Calculated properties

compound & space group & case & method & remark & surface energy per unit area [J m-2] \\
\hline
monoclinic Ag$_{2}$Au$_{6}$Zn$_{3}$(100) & C2/m, No. 12 & 4.6 Å film & HSE06 hybrid DFT & doubtful: it includes the strain energy of another functional's geometry & 0.9 \\
monoclinic P$_{4}$Ru(010) & - & 4.7 Å film & HSE06 hybrid DFT & - & 1.6 \\
orthorhombic BiCaLi(100) & Pnma, No. 62 & 15.4 Å film & r2SCAN meta-GGA & - & 0.9 \\
trigonal BiCsNa$_{2}$(0001) & P$\bar{3}$m1, No. 164 & 11.4 Å film & PET-OMAD-S (machine-learned potential) & - & 0.0 \\